Simulation summary

[DFT-LDA] As2 Tl1 (space group P6/mmm, hexagonal): lowest optical phonon at the zone centre (negative if imaginary) = 53.56 cm⁻¹